[r²SCAN on HSE06 geometries] wurtzite ZnO, pair made of Cu replacing Zn and Sn replacing Zn (CuZn–SnZn), charge +2, spin 1/2, about C1 symmetry, nucleus: Cu with 4 O at 1.89 to 2.30 Å, part of the defect and with the most spin (remark: transition-metal guests' couplings missed their lab check; the orbital term is left out, and may be large): ⁶³Cu anisotropic hyperfine constant b (A∥ = a + 2b) = -238 MHz
[DD-PBE0 on HSE06 geometries] m-HfO2, pair made of Si replacing Hf and an interstitial Cu atom (Si_Hf–Cu_i), charge 0, spin 1/2, about C1 symmetry, nucleus: Cu with 5 O at 2.02 to 2.23 Å, 1 Si at 2.16 Å and 2 Hf at 2.71 to 2.81 Å, part of the defect and with the most spin (remark: transition-metal guests' couplings missed their lab check; the orbital term is left out, and may be large): ⁶³Cu anisotropic hyperfine constant b (A∥ = a + 2b) = 169 MHz